First-principles data

amorphous In-Ga-Sn oxide (In:Ga:Sn = 1:1:1) by HSE06 (remark: a learned potential made the glass; not checked against measurements) => In contribution to the conduction band minimum 18 %, Ga contribution to the conduction band minimum 10 %, Sn contribution to the conduction band minimum 18 %, O contribution to the conduction band minimum 54 %